Calculated properties

- tausonite (strontium titanium trioxide), substitutional carbon impurity at the oxygen site: DD-RSH-CAM (remark: this charge state isn't settled) dNN(C–O) at q = +6 1.26 Å, magnitude of the C displacement from its lattice site for defect charge +6 2.59 Å